finite-field PBEsol gives those unreacted Si-H bonds that were held in place (5 per cell) around the step Si-H* + Hf(NEtMe)4 → Si-Hf(NEtMe)3* + HNEtMe on H-terminated Si(100)-(2×1) (one H per dimer atom) (1.2 nm² supercell) (remark: not checked against measurements; the product may have lower forms; each bond is taken as a local mode) a summed infrared intensity of their stretches (after the step, field normal to the surface) of 50 km/mol.

finite-field PBEsol predicts that those unreacted O-H bonds that were held in place (5 per cell) around the step O-H* + Hf(NEt2)4 → O-Hf(NEt2)3* + HNEt2 on α-cristobalite SiO2(101) slab bearing 4.9 single silanols (≡Si-OH) per square nanometer of surface (1.6 nm² supercell) (remark: not checked against measurements; each bond is taken as a local mode) has a summed infrared intensity of their stretches (before the step, field normal to the surface) of 35 km/mol.